Calculated properties

* tetragonal Ca5AuZn4 (P4/mmm, #123), (110) surface, 5.1-Å-thick slab: GGA-PBEsol D(E) averaged from about 0.2 eV below to about 0.2 eV above E_F 0.665 states/eV per atom
* HfTiGe (I4/mmm), (001) surface, 14.7 Å film: r²SCAN D(E) averaged from about 0.2 eV below to about 0.2 eV above E_F 0.836 states/eV per atom
* tetragonal Y2PtAg (P4/mmm, #123), neutral Y-on-Pt antisite defect, supercell size: 32 atoms: r²SCAN mean radial displacement of the defect's first coordination shell (positive outward) 0.193 Å, maximum host-atom displacement Δr_max 0.336 Å
* trigonal Sr3Fe3Si2NbO14 (P321, #150), Al on the Si site, substituted fraction x = 1/6: BEEF-vdW (remark: not the ground state) total spin magnetic moment of the cell 44 μ_B, maximum local spin moment 3.895 μ_B
* tetragonal Hf5Mn4Ga (P4/mmm, #123), (110) surface, 8.9-Å-thick slab: HISS (remark: doubtful: the cells may differ in a second way, such as a distortion that only some of them made, so their differences needn't come from the stated change) electron work function 4.32 eV
* NbAl (P4/nmm): GGA-PBEsol D(E) averaged from about 0.4 eV below to about 0.4 eV above E_F 0.710 states/eV per atom, VRH shear modulus G 57.72 GPa, E_VRH 151.3 GPa, C11 187.5 GPa, C12 107.8 GPa, C13 88.85 GPa
* Sc3As2Te (P63/mmc), P substituting for Te, 1 in 8: HSE06 (remark: doubtful: it includes the strain energy of another functional's geometry) energy of substitution -0.07 eV
* hexagonal La3AgSnS7 (P63, #173), I on the S site (site 3 of 3), substituted fraction x = 1/28: DD-PBE0 calculated largest energy gap near the Fermi level 1.809 eV, calculated HOMO-LUMO energy gap ΔE_HL 0.731 eV, total spin magnetic moment of the cell 1 μ_B, maximum local spin moment 0.182 μ_B
* monoclinic CoNi2Au3Sn6 (C2/m, #12), (100) surface, 19.0-Å-thick slab: MACE-MPA-0 (machine-learned potential) specific surface energy 0.93 J/m^2
* Y3ZnGa3Ge2 (P-62m), (10-10) surface, 12.2 Å film: r2SCAN+SOC electron work function 2.98 eV
* SrIr (Pnma): PET-OMat-S (machine-learned potential) VRH shear modulus G 21.75 GPa, E_VRH 57.93 GPa, highest phonon frequency at q = 0 for the cell used in the calculation 259.8 cm⁻¹, Poisson's ratio (Hill) 0.332, polycrystalline longitudinal elastic wave velocity v_l 3.253 km/s, polycrystalline transverse sound velocity 1.632 km/s
* orthorhombic SrCaInN (Cmcm, #63), (001) surface, 7.4-Å-thick slab: r2SCAN+SOC electron work function 3.09 eV